Relaxed structures from a DFT study of CH4 adsorbed on Al-terminated D023-ZrAl3(110)

They can include metastable forms and reference structures, such as a clean host or a free molecule. Learned potentials proposed many of the starting structures, and made any amorphous part.

A slab (Al66CH4Zr18), relaxed in rev-vdW-DF2 with the first 48 atoms held:
89
Lattice="12.1265 0 0 -0.2084 12.1247 0 0 0 25" pbc="T T F"
Al 6.063 0 6
Al 0.993 1.01 6
Al 8.05 2.021 6
Al 2.979 3.031 6
Al 10.036 4.042 6
Al 4.966 5.052 6
Al -0.104 6.062 6
Al 6.952 7.073 6
Al 1.882 8.083 6
Al 8.938 9.094 6
Al 3.869 10.104 6
Al 10.925 11.114 6
Al 3.529 0.505 7.417
Zr 10.662 1.439 7.417
Zr 5.437 2.602 7.417
Al 0.444 3.537 7.417
Al 7.502 4.546 7.417
Zr 2.508 5.481 7.417
Zr 9.41 6.644 7.417
Al 4.416 7.579 7.417
Al 11.474 8.588 7.417
Zr 6.481 9.523 7.417
Zr 1.256 10.685 7.417
Al 8.389 11.62 7.417
Al 6.063 0 8.834
Al 0.993 1.01 8.834
Al 8.05 2.021 8.834
Al 2.979 3.031 8.834
Al 10.036 4.042 8.834
Al 4.966 5.052 8.834
Al -0.104 6.062 8.834
Al 6.952 7.073 8.834
Al 1.882 8.083 8.834
Al 8.938 9.094 8.834
Al 3.869 10.104 8.834
Al 10.925 11.114 8.834
Zr 3.451 0.581 10.25
Al 10.584 1.516 10.25
Al 5.515 2.525 10.25
Zr 0.522 3.46 10.25
Zr 7.423 4.623 10.25
Al 2.43 5.558 10.25
Al 9.488 6.567 10.25
Zr 4.495 7.502 10.25
Zr 11.396 8.665 10.25
Al 6.403 9.599 10.25
Al 1.334 10.608 10.25
Zr 8.467 11.543 10.25
Al 6.063 0 11.584
Al 8.05 2.021 11.587
Al 10.036 4.042 11.586
Al -0.104 6.062 11.586
Al 1.882 8.083 11.587
Al 3.868 10.104 11.583
Al 1.006 1.024 11.721
Al 2.966 3.018 11.721
Al 4.979 5.065 11.721
Al 6.939 7.059 11.721
Al 8.952 9.107 11.721
Al 10.912 11.101 11.721
Zr 10.654 1.447 13.05
Zr 5.445 2.594 13.049
Zr 2.5 5.489 13.05
Zr 9.418 6.636 13.049
Zr 6.473 9.53 13.049
Zr 1.264 10.677 13.048
Al 3.466 0.566 13.416
Al 0.507 3.475 13.419
Al 7.438 4.608 13.419
Al 4.48 7.516 13.42
Al 11.411 8.649 13.418
Al 8.453 11.558 13.42
Al 6.063 0 14.234
Al 8.049 2.021 14.238
Al 10.036 4.042 14.237
Al -0.104 6.063 14.237
Al 1.882 8.084 14.238
Al 3.869 10.104 14.232
Al 1.002 1.019 14.542
Al 2.971 3.022 14.542
Al 4.975 5.06 14.544
Al 6.944 7.064 14.543
Al 8.947 9.102 14.543
Al 10.917 11.105 14.544
H 4.154 0.699 17.085
H 2.781 11.478 17.275
C 3.624 12.004 17.741
H 4.456 11.304 17.89
H 3.52 0.286 18.711

A slab (Al66CH4Zr18), relaxed in rev-vdW-DF2 with the first 48 atoms held:
89
Lattice="12.1265 0 0 -0.2084 12.1247 0 0 0 25" pbc="T T F"
Al 6.063 0 6
Al 0.993 1.01 6
Al 8.05 2.021 6
Al 2.979 3.031 6
Al 10.036 4.042 6
Al 4.966 5.052 6
Al -0.104 6.062 6
Al 6.952 7.073 6
Al 1.882 8.083 6
Al 8.938 9.094 6
Al 3.869 10.104 6
Al 10.925 11.114 6
Al 3.529 0.505 7.417
Zr 10.662 1.439 7.417
Zr 5.437 2.602 7.417
Al 0.444 3.537 7.417
Al 7.502 4.546 7.417
Zr 2.508 5.481 7.417
Zr 9.41 6.644 7.417
Al 4.416 7.579 7.417
Al 11.474 8.588 7.417
Zr 6.481 9.523 7.417
Zr 1.256 10.685 7.417
Al 8.389 11.62 7.417
Al 6.063 0 8.834
Al 0.993 1.01 8.834
Al 8.05 2.021 8.834
Al 2.979 3.031 8.834
Al 10.036 4.042 8.834
Al 4.966 5.052 8.834
Al -0.104 6.062 8.834
Al 6.952 7.073 8.834
Al 1.882 8.083 8.834
Al 8.938 9.094 8.834
Al 3.869 10.104 8.834
Al 10.925 11.114 8.834
Zr 3.451 0.581 10.25
Al 10.584 1.516 10.25
Al 5.515 2.525 10.25
Zr 0.522 3.46 10.25
Zr 7.423 4.623 10.25
Al 2.43 5.558 10.25
Al 9.488 6.567 10.25
Zr 4.495 7.502 10.25
Zr 11.396 8.665 10.25
Al 6.403 9.599 10.25
Al 1.334 10.608 10.25
Zr 8.467 11.543 10.25
Al 6.063 0 11.584
Al 8.05 2.021 11.587
Al 10.036 4.042 11.586
Al -0.104 6.062 11.586
Al 1.882 8.083 11.587
Al 3.868 10.104 11.584
Al 1.006 1.024 11.721
Al 2.966 3.018 11.721
Al 4.979 5.065 11.721
Al 6.939 7.059 11.721
Al 8.952 9.107 11.721
Al 10.912 11.101 11.721
Zr 10.654 1.448 13.049
Zr 5.445 2.594 13.049
Zr 2.5 5.489 13.05
Zr 9.417 6.636 13.049
Zr 6.473 9.53 13.049
Zr 1.264 10.677 13.048
Al 3.466 0.566 13.417
Al 0.506 3.475 13.418
Al 7.438 4.608 13.419
Al 4.48 7.516 13.42
Al 11.411 8.65 13.419
Al 8.453 11.558 13.42
Al 6.063 0 14.233
Al 8.049 2.021 14.238
Al 10.036 4.042 14.237
Al -0.104 6.062 14.237
Al 1.882 8.084 14.238
Al 3.868 10.104 14.233
Al 1.002 1.019 14.542
Al 2.971 3.022 14.542
Al 4.974 5.06 14.544
Al 6.944 7.064 14.544
Al 8.947 9.102 14.544
Al 10.917 11.105 14.544
H 4.336 0.819 17.149
H 2.901 11.641 17.187
C 3.739 12.097 17.73
H 4.534 11.353 17.871
H 3.601 0.327 18.708

A slab (Al66CH4Zr18), relaxed in rev-vdW-DF2 with the first 48 atoms held:
89
Lattice="12.1265 0 0 -0.2084 12.1247 0 0 0 25" pbc="T T F"
Al 6.063 0 6
Al 0.993 1.01 6
Al 8.05 2.021 6
Al 2.979 3.031 6
Al 10.036 4.042 6
Al 4.966 5.052 6
Al -0.104 6.062 6
Al 6.952 7.073 6
Al 1.882 8.083 6
Al 8.938 9.094 6
Al 3.869 10.104 6
Al 10.925 11.114 6
Al 3.529 0.505 7.417
Zr 10.662 1.439 7.417
Zr 5.437 2.602 7.417
Al 0.444 3.537 7.417
Al 7.502 4.546 7.417
Zr 2.508 5.481 7.417
Zr 9.41 6.644 7.417
Al 4.416 7.579 7.417
Al 11.474 8.588 7.417
Zr 6.481 9.523 7.417
Zr 1.256 10.685 7.417
Al 8.389 11.62 7.417
Al 6.063 0 8.834
Al 0.993 1.01 8.834
Al 8.05 2.021 8.834
Al 2.979 3.031 8.834
Al 10.036 4.042 8.834
Al 4.966 5.052 8.834
Al -0.104 6.062 8.834
Al 6.952 7.073 8.834
Al 1.882 8.083 8.834
Al 8.938 9.094 8.834
Al 3.869 10.104 8.834
Al 10.925 11.114 8.834
Zr 3.451 0.581 10.25
Al 10.584 1.516 10.25
Al 5.515 2.525 10.25
Zr 0.522 3.46 10.25
Zr 7.423 4.623 10.25
Al 2.43 5.558 10.25
Al 9.488 6.567 10.25
Zr 4.495 7.502 10.25
Zr 11.396 8.665 10.25
Al 6.403 9.599 10.25
Al 1.334 10.608 10.25
Zr 8.467 11.543 10.25
Al 6.063 0 11.585
Al 8.05 2.021 11.584
Al 10.036 4.042 11.587
Al -0.104 6.062 11.586
Al 1.882 8.083 11.586
Al 3.869 10.104 11.587
Al 1.006 1.024 11.721
Al 2.967 3.018 11.721
Al 4.979 5.065 11.721
Al 6.939 7.06 11.721
Al 8.952 9.107 11.721
Al 10.912 11.101 11.72
Zr 10.654 1.447 13.048
Zr 5.445 2.594 13.049
Zr 2.501 5.489 13.049
Zr 9.418 6.636 13.05
Zr 6.473 9.531 13.049
Zr 1.264 10.677 13.049
Al 3.465 0.567 13.42
Al 0.507 3.475 13.418
Al 7.438 4.609 13.42
Al 4.48 7.517 13.419
Al 11.412 8.649 13.419
Al 8.453 11.559 13.416
Al 6.064 0 14.235
Al 8.05 2.021 14.233
Al 10.036 4.041 14.238
Al -0.104 6.062 14.237
Al 1.882 8.083 14.237
Al 3.869 10.104 14.238
Al 1 1.02 14.544
Al 2.971 3.022 14.544
Al 4.974 5.061 14.544
Al 6.944 7.065 14.544
Al 8.948 9.102 14.542
Al 10.916 11.106 14.541
H 7.879 11.502 17.106
H 9.267 0.716 17.237
C 8.444 0.197 17.744
H 7.624 0.902 17.929
H 8.591 11.915 18.698

A slab (Al66CH4Zr18), relaxed in rev-vdW-DF2 with the first 48 atoms held:
89
Lattice="12.1265 0 0 -0.2084 12.1247 0 0 0 25" pbc="T T F"
Al 6.063 0 6
Al 0.993 1.01 6
Al 8.05 2.021 6
Al 2.979 3.031 6
Al 10.036 4.042 6
Al 4.966 5.052 6
Al -0.104 6.062 6
Al 6.952 7.073 6
Al 1.882 8.083 6
Al 8.938 9.094 6
Al 3.869 10.104 6
Al 10.925 11.114 6
Al 3.529 0.505 7.417
Zr 10.662 1.439 7.417
Zr 5.437 2.602 7.417
Al 0.444 3.537 7.417
Al 7.502 4.546 7.417
Zr 2.508 5.481 7.417
Zr 9.41 6.644 7.417
Al 4.416 7.579 7.417
Al 11.474 8.588 7.417
Zr 6.481 9.523 7.417
Zr 1.256 10.685 7.417
Al 8.389 11.62 7.417
Al 6.063 0 8.834
Al 0.993 1.01 8.834
Al 8.05 2.021 8.834
Al 2.979 3.031 8.834
Al 10.036 4.042 8.834
Al 4.966 5.052 8.834
Al -0.104 6.062 8.834
Al 6.952 7.073 8.834
Al 1.882 8.083 8.834
Al 8.938 9.094 8.834
Al 3.869 10.104 8.834
Al 10.925 11.114 8.834
Zr 3.451 0.581 10.25
Al 10.584 1.516 10.25
Al 5.515 2.525 10.25
Zr 0.522 3.46 10.25
Zr 7.423 4.623 10.25
Al 2.43 5.558 10.25
Al 9.488 6.567 10.25
Zr 4.495 7.502 10.25
Zr 11.396 8.665 10.25
Al 6.403 9.599 10.25
Al 1.334 10.608 10.25
Zr 8.467 11.543 10.25
Al 6.063 0 11.584
Al 8.05 2.021 11.587
Al 10.036 4.042 11.586
Al -0.104 6.062 11.586
Al 1.882 8.083 11.587
Al 3.868 10.104 11.584
Al 1.006 1.024 11.721
Al 2.966 3.018 11.721
Al 4.979 5.065 11.721
Al 6.939 7.059 11.721
Al 8.952 9.107 11.721
Al 10.912 11.101 11.721
Zr 10.654 1.447 13.05
Zr 5.445 2.594 13.048
Zr 2.5 5.489 13.05
Zr 9.418 6.636 13.049
Zr 6.473 9.53 13.049
Zr 1.264 10.677 13.049
Al 3.466 0.566 13.417
Al 0.507 3.475 13.419
Al 7.439 4.608 13.419
Al 4.48 7.516 13.42
Al 11.411 8.65 13.419
Al 8.453 11.558 13.42
Al 6.063 0 14.233
Al 8.049 2.021 14.238
Al 10.036 4.042 14.237
Al -0.104 6.062 14.237
Al 1.882 8.084 14.238
Al 3.869 10.104 14.233
Al 1.002 1.019 14.542
Al 2.971 3.022 14.542
Al 4.975 5.059 14.544
Al 6.944 7.064 14.544
Al 8.947 9.102 14.544
Al 10.917 11.105 14.544
H 4.456 0.917 17.185
H 2.986 11.773 17.155
C 4.016 0.08 17.742
H 4.573 11.439 17.92
H 3.63 0.441 18.702

A slab (Al66CH4Zr18), relaxed in rev-vdW-DF2 with the first 48 atoms held:
89
Lattice="12.1265 0 0 -0.2084 12.1247 0 0 0 25" pbc="T T F"
Al 6.063 0 6
Al 0.993 1.01 6
Al 8.05 2.021 6
Al 2.979 3.031 6
Al 10.036 4.042 6
Al 4.966 5.052 6
Al -0.104 6.062 6
Al 6.952 7.073 6
Al 1.882 8.083 6
Al 8.938 9.094 6
Al 3.869 10.104 6
Al 10.925 11.114 6
Al 3.529 0.505 7.417
Zr 10.662 1.439 7.417
Zr 5.437 2.602 7.417
Al 0.444 3.537 7.417
Al 7.502 4.546 7.417
Zr 2.508 5.481 7.417
Zr 9.41 6.644 7.417
Al 4.416 7.579 7.417
Al 11.474 8.588 7.417
Zr 6.481 9.523 7.417
Zr 1.256 10.685 7.417
Al 8.389 11.62 7.417
Al 6.063 0 8.834
Al 0.993 1.01 8.834
Al 8.05 2.021 8.834
Al 2.979 3.031 8.834
Al 10.036 4.042 8.834
Al 4.966 5.052 8.834
Al -0.104 6.062 8.834
Al 6.952 7.073 8.834
Al 1.882 8.083 8.834
Al 8.938 9.094 8.834
Al 3.869 10.104 8.834
Al 10.925 11.114 8.834
Zr 3.451 0.581 10.25
Al 10.584 1.516 10.25
Al 5.515 2.525 10.25
Zr 0.522 3.46 10.25
Zr 7.423 4.623 10.25
Al 2.43 5.558 10.25
Al 9.488 6.567 10.25
Zr 4.495 7.502 10.25
Zr 11.396 8.665 10.25
Al 6.403 9.599 10.25
Al 1.334 10.608 10.25
Zr 8.467 11.543 10.25
Al 6.063 0 11.586
Al 8.05 2.021 11.586
Al 10.036 4.042 11.587
Al -0.104 6.062 11.584
Al 1.882 8.083 11.585
Al 3.869 10.104 11.587
Al 1.006 1.024 11.721
Al 2.966 3.018 11.721
Al 4.979 5.065 11.721
Al 6.939 7.06 11.721
Al 8.951 9.107 11.721
Al 10.912 11.101 11.721
Zr 10.654 1.448 13.05
Zr 5.445 2.594 13.049
Zr 2.5 5.489 13.049
Zr 9.418 6.636 13.048
Zr 6.473 9.531 13.05
Zr 1.264 10.677 13.049
Al 3.466 0.566 13.419
Al 0.507 3.474 13.42
Al 7.439 4.608 13.418
Al 4.481 7.516 13.42
Al 11.411 8.649 13.416
Al 8.452 11.558 13.419
Al 6.063 0 14.237
Al 8.05 2.021 14.237
Al 10.036 4.043 14.238
Al -0.104 6.062 14.233
Al 1.882 8.083 14.234
Al 3.868 10.104 14.238
Al 1.002 1.018 14.544
Al 2.971 3.022 14.544
Al 4.975 5.061 14.543
Al 6.945 7.064 14.544
Al 8.948 9.102 14.542
Al 10.916 11.106 14.542
H -0.042 8.81 17.089
H 10.912 7.468 17.258
C 11.729 8.01 17.752
H 0.426 7.318 17.966
H 11.364 8.447 18.69
